| Crystal | Space group | System | Method | Remark | Electron work function [eV] |
|---|---|---|---|---|---|
| L12 TiPd3 | Pm-3m | (311)-oriented surface, d_slab = 5.8 Å | r²SCAN | - | 4.37 |
| tetragonal Ta3WRu2 | P4/mmm | (101)-oriented surface, d_slab = 9.0 Å | HSE | - | 4.25 |
| orthorhombic Ba2SrAg | Pnma | (100)-oriented surface, d_slab = 12.7 Å | r2SCAN+SOC | - | 2.39 |
| Ta2CN | Cmc21 | (110) surface, 4.1 Å film | r²SCAN | - | 3.04 |
| rhombohedral Sc2PBi | R3m | (11-20)-oriented surface, d_slab = 5.6 Å | r²SCAN | - | 4.00 |
| monoclinic RuCo2Ni3Al6 | P2/m | (100)-oriented surface, d_slab = 18.1 Å | HSE | doubtful | 4.50 |
| hexagonal aluminum diboride | P6/mmm | (10-11)-oriented surface, d_slab = 10.2 Å | r2SCAN+D3(BJ)-ATM | doubtful | 4.28 |
| Nb8Mn | I4/mmm | (100) surface, 19.3 Å film | optPBE-vdW | - | 3.97 |
| platinum silicide | - | (101)-oriented film, thickness ~8 Å, Ni replacing the outermost Pt atoms | r²SCAN | - | 4.59 |
| TiVN | P3m1 | (11-20) surface, 4.3 Å film | optB88-vdW | - | 3.08 |
| hexagonal Ta2VFe3 | P63/mmc | (10-10)-oriented surface, d_slab = 4.2 Å | PBEsol+SOC | doubtful | 4.39 |
| hexagonal ScAg3Zn2 | P63/mmc | (10-10)-oriented surface, d_slab = 3.9 Å | GGA-PBEsol | - | 4.09 |
| monoclinic Sn5BiSe6 | C2/m | (010)-oriented surface, d_slab = 18.6 Å | HSE12 | - | 3.71 |
| NiCu | - | (001) film, about 12 Å thick | r²SCAN | - | 4.83 |
| FeCoPd2 | I4/mmm | (100) surface, 7.5 Å film | r²SCAN | - | 4.61 |
| Ir2In5 | - | (001)-oriented film, thickness ~11 Å, Ga replacing the outermost In atoms | r²SCAN | - | 4.30 |
| rhombohedral BaSrRhGe | R3m | (11-20)-oriented surface, d_slab = 6.5 Å | mBEEF | - | 2.58 |
| monoclinic ZrTi2Nb6 | C2/m | (010)-oriented surface, d_slab = 6.9 Å | AM05 | - | 3.89 |
| Zr2PtGe | - | (010)-oriented film, approximately 8 Å thick, indexed in the ordered unit cell, with Ag on the outermost Pt sites | HISS | - | 3.66 |
| HfSTe | - | atomically thin sheet | WC | - | 5.05 |
| arsenic telluride | - | chlorine atom occupying a tellurium lattice site (3-fold site) in a sheet, 16.7% Cl-doped | GGA-PBEsol | doubtful | 4.76 |
| Mn4CuS8 | F-43m | (001) surface, 13.8 Å film | HSE | not the ground state | 5.71 |
| tetragonal FeNiZn2 | P4/mmm | (110)-oriented surface, d_slab = 5.5 Å | HSE | - | 4.29 |
| WSe2 | - | Sc substituting for W in a sheet, 14.3% Sc | HSE | - | 5.46 |
| monoclinic Ca3Ni2Ga3 | C2/m | (010)-oriented surface, d_slab = 8.2 Å | HSEsol | - | 2.64 |
| hexagonal SrPtSb | P-6m2 | (11-20)-oriented surface, d_slab = 6.8 Å | GGA-PBEsol | - | 3.82 |
| rhombohedral Nb3VTe8 | R-3m | atomically thin sheet, layer count 3 | LDA | not the ground state; doubtful | 4.88 |
| monoclinic BiTeSe4 | P2/m | atomically thin sheet, layer count 2 | r²SCAN | - | 5.83 |
| triclinic ordered Mg2In2.5Ga0.5 | P-1 | (001)-oriented surface, d_slab = 13.5 Å | r²SCAN | - | 3.87 |
| ScAuZnAl | - | (110)-oriented film, thickness ~9 Å, Li replacing the outermost Zn atoms | HSE | - | 3.27 |
| PdCu4Zn5 | - | (110)-oriented film, slab thickness of about 8 Å | HSE | - | 4.60 |
| LaScSe2 | - | (11-20)-oriented film, approximately 12 Å thick, indexed in the ordered unit cell, with Y on the outermost La sites | GGA-PBEsol | - | 3.03 |